Computed values

CoMnSe4Zn2 (space group P-42m, no. 111), uniaxial [001] strain of +1.5% | r²SCAN | lowest zone-center optical phonon frequency (negative if imaginary) 64.91 cm^-1
η-Hf3N2 (space group R-3m) | r²SCAN+D3(BJ) | lowest zone-center optical phonon frequency (negative if imaginary) 96.13 cm^-1
chalcopyrite AlCuSe2 (space group I-42d, no. 122) | r²SCAN | lowest zone-center optical phonon frequency (negative if imaginary) 64.50 cm^-1 | average high-frequency dielectric constant 6.956 | polarization-averaged long-wavelength refractive index 2.637; vs lab value: electronic permittivity = 6.3 (chalcopyrite, from refractive index squared), refractive index = 2.6 (chalcopyrite)
AgK5O2Po (space group P4/mmm, no. 123) | PET-MAD-S 1.6 (machine-learned potential) | lowest zone-center optical phonon frequency (negative if imaginary) 53.38 cm^-1
Hg3MgSeTe3 (space group R3m, no. 160) | PET-MAD-S 1.6 (machine-learned potential) | lowest zone-center optical phonon frequency (negative if imaginary) 19.03 cm^-1
CaZnO2 (space group Cmcm) | GGA-PBEsol | lowest zone-center optical phonon frequency (negative if imaginary) -55.13 cm^-1 | average high-frequency dielectric constant 4.339 | polarization-averaged long-wavelength refractive index 2.083
Al3GaP3Sb (space group P3m1, no. 156) | GFN1-xTB (tight binding) | lowest zone-center optical phonon frequency (negative if imaginary) 25.54 cm^-1
Ti2PdAl3 (space group R-3m) | HISS | lowest zone-center optical phonon frequency (negative if imaginary) 115.3 cm^-1
CS14 (space group R-3m, no. 166), at a pressure of 4.5 GPa | vdW-DF-cx | lowest zone-center optical phonon frequency (negative if imaginary) 45.99 cm^-1
B11 AuTi, +2.4% [001] uniaxial strain, lateral dimensions fixed | HISS | lowest zone-center optical phonon frequency (negative if imaginary) 102.0 cm^-1
Cs2BiOF5 (space group I4mm) | r²SCAN | lowest zone-center optical phonon frequency (negative if imaginary) 40.55 cm^-1
Ag2AlAsS4 (space group P1, no. 1), biaxial ε∥ = +2.4%, (001) plane | GGA-PBEsol | lowest zone-center optical phonon frequency (negative if imaginary) 33.90 cm^-1
GeNaP (space group R3m, no. 160) | N12 | lowest zone-center optical phonon frequency (negative if imaginary) 106.3 cm^-1 | average high-frequency dielectric constant 10.00 | polarization-averaged long-wavelength refractive index 3.163
Cu3KP2Rb2 (space group R-3m, no. 166) | PET-OMAD-S (machine-learned potential) | lowest zone-center optical phonon frequency (negative if imaginary) 46.47 cm^-1
ScSbO4 (space group I41/a) | MACE-MPA-0 (machine-learned potential) | lowest zone-center optical phonon frequency (negative if imaginary) -99.27 cm^-1
CaPt3SrZn (space group R3m, no. 160), +1.5% [1-100] uniaxial strain, lateral dimensions fixed | r²SCAN | lowest zone-center optical phonon frequency (negative if imaginary) 75.53 cm^-1
LiO (space group P42/mnm, no. 136) | PET-OMat-S (machine-learned potential) | lowest zone-center optical phonon frequency (negative if imaginary) -50.77 cm^-1
AlC2Ti5 (space group P-6m2, no. 187) | GGA-PBEsol | lowest zone-center optical phonon frequency (negative if imaginary) 86.31 cm^-1 | ρab (phonon-limited, 300 K) 21.67 μΩ cm | phonon contribution to the c-axis resistivity at 300 K 185.5 μΩ cm | electron-phonon coupling parameter 0.727 | electron mean free path at 300 K 7.639 nm
AlBa2GaSn2Zn4 (space group Amm2, no. 38) | r²SCAN | lowest zone-center optical phonon frequency (negative if imaginary) 43.65 cm^-1
AuBaIn3 (space group I4mm, no. 107) | HSE06 | lowest zone-center optical phonon frequency (negative if imaginary) 47.44 cm^-1
Ni7Ag (space group Fm-3m) | GGA-PBEsol | lowest zone-center optical phonon frequency (negative if imaginary) 110.7 cm^-1
HfO4Sr2 (space group Pbam, no. 55), biaxial ε∥ = +1.5%, (001) plane | r²SCAN | lowest zone-center optical phonon frequency (negative if imaginary) 59.21 cm^-1
Ta2CSb (space group P63/mmc) | HSE06 | lowest zone-center optical phonon frequency (negative if imaginary) 66.27 cm^-1
AgBPt2 (space group P-3m1, no. 164) | HSE06 | lowest zone-center optical phonon frequency (negative if imaginary) 88.84 cm^-1